Calculated properties

Calculations on the (010) surface of HgLa$_3$O$_2$ [#71] with r2SCAN yield a surface energy per unit area of 0.68 J m-2.